Simulation summary

Formula	Symmetry	System	Method	Remark	Result	measured
monoclinic Ti₄Pt₃PdSi₈	Pm, no. 6	-	PET-OMat-S (machine-learned potential)	-	lowest optical-branch frequency at the BZ center (negative for an imaginary mode) 56.26 cm⁻¹	-
orthorhombic TiTaNb₅Ru₇	Amm2, no. 38	-	PBE	-	lowest optical-branch frequency at the BZ center (negative for an imaginary mode) -98.58 cm⁻¹	-
trigonal ordered GaP₀.₅As₀.₅	P3m1, no. 156	-	PBEsol+D3	-	lowest optical-branch frequency at the BZ center (negative for an imaginary mode) 58.80 cm⁻¹	-
In5GaP6	P-4m2	-	PET-OMat-S+D3(BJ) (machine-learned potential)	-	lowest optical-branch frequency at the BZ center (negative for an imaginary mode) 47.49 cm⁻¹	-
GeTiO2Te	I4mm	-	MACE-MPA-0 (machine-learned potential)	doubtful: it relaxed to a cell whose proportions differ from the given one's by over 8%	lowest optical-branch frequency at the BZ center (negative for an imaginary mode) 48.95 cm⁻¹	-
rhombohedral Mg₆ZnS₇	R-3m, no. 166	-	PBEsol	-	lowest optical-branch frequency at the BZ center (negative for an imaginary mode) 61.50 cm⁻¹	-
GeS	-	isolated sheet, biaxially strained in plane by -0.5%	PET-OMat-S (machine-learned potential)	-	lowest optical-branch frequency at the BZ center (negative for an imaginary mode) 86.91 cm⁻¹	-
rhombohedral ordered Ga₀.₅Al₁.₅O₃	R3, no. 146	biaxially strained by +0.75% in the (0001) plane	MACE-MPA-0 (machine-learned potential)	-	lowest optical-branch frequency at the BZ center (negative for an imaginary mode) 206.3 cm⁻¹	-
tetragonal SnCdTe₂	P4/mmm, no. 123	-	PBEsol	-	lowest optical-branch frequency at the BZ center (negative for an imaginary mode) 28.31 cm⁻¹	-
rock-salt TiN	-	-1% [001] uniaxial strain	PW91	-	lowest optical-branch frequency at the BZ center (negative for an imaginary mode) 500.2 cm⁻¹	-
trigonal TiWCN	P3m1, no. 156	-	PET-MAD-S 1.6 (machine-learned potential)	-	lowest optical-branch frequency at the BZ center (negative for an imaginary mode) 89.87 cm⁻¹	-
hexagonal Zr₃Ta₂Si₃	P6₃/mcm, no. 193	-	MACE-MPA-0 (machine-learned potential)	-	lowest optical-branch frequency at the BZ center (negative for an imaginary mode) 76.33 cm⁻¹	-
alpha-Tl	-	-	PBEsol	-	lowest optical-branch frequency at the BZ center (negative for an imaginary mode) 33.47 cm⁻¹	-
BN	-	isolated sheet	PET-OMAD-S+D3(BJ) (machine-learned potential)	-	lowest optical-branch frequency at the BZ center (negative for an imaginary mode) 763.3 cm⁻¹	-
PbSi3CGe3	Pmm2	-	PET-OMAD-S (machine-learned potential)	-	lowest optical-branch frequency at the BZ center (negative for an imaginary mode) 71.49 cm⁻¹	-
low quartz (SiO₂)	-	biaxially strained by -3% in the (0001) plane	PBEsol	-	lowest optical-branch frequency at the BZ center (negative for an imaginary mode) 133.1 cm⁻¹; one-third of the trace of the high-frequency dielectric tensor 2.562	unstrained SiO2 (α-quartz, P3121): electronic permittivity = 2.4